{"compound": "Sn-doped tetragonal ZrO2 (P42/nmc) with 6.25% of the cation sites substituted", "system": "in-plane lattice fixed to the polar phase's (111) plane at -2% biaxial strain, most stable orientation of this phase, one Zr30Sn2O64 special quasirandom structure", "method": "r2SCAN+rVV10", "mean Born dynamical charge of Sn [e]": 4.43, "mean Born dynamical charge of Zr [e]": 5.40, "mean Born dynamical charge of O [e]": -2.67}